DFT results

compound & space group & system & method & remark & substitution energy [eV] \\
\hline
BaAg2SiSe2Te2 & C2 & Bi_{Se}, on 1 of 8 sublattice sites & SCAN+rVV10 & doubtful: it includes the strain energy of another functional's geometry & 2.12 \\